rhombohedral Ti₂Fe₃Ge (#166); DFT-r2SCAN; magnetisation 0.60 T; spin polarisation at Fermi level 34 %
cubic Ti₆Rh₇Ga₁₆ (#225); DFT-r2SCAN; absorption of a small sphere in water (400 to 700 nm) 18 μm²/μm³; absorption of a small sphere in water (700 to 1350 nm) 4.4 μm²/μm³
tetragonal TaCrIr₂ (#139); DFT-r2SCAN; largest spin moment within a sphere 2.93 μB
orthorhombic La₂Cu₃Zn₅ (#72); DFT-r2SCAN; resistivity times mean free path along worst axis 31.5 ×10⁻¹⁶ Ω m²
tetragonal C₂₄H₂₀BCs (#121); r²SCAN+rVV10; quadrupole coupling size (B) 0.048 MHz; highest NQR line (B) 0.024 MHz
triclinic TmWO₄Br (#2); r²SCAN shifted to the HSE06 gap (remark: 4f levels left out); onset of direct absorption at 1 per μm 4.56 eV; calculated onset above band gap 0.89 eV; onset of direct absorption at 10 per μm 5.09 eV; direct absorption at 589 nm 0.00 per μm; efficiency of an ideal solar cell 0.5 μm thick by direct absorption 0.0 %
rhombohedral Sr₄Th₃ZrN₈ (#166); DFT-r2SCAN; electrons per atom (filled shells, N 2p) 4.3; band centre from the valence band top (filled shells, N 2p) -1.67 eV
tetragonal EuOsIrSi₂ (#119); DFT-r2SCAN; calculated band gap with spin-orbit coupling 0.00 eV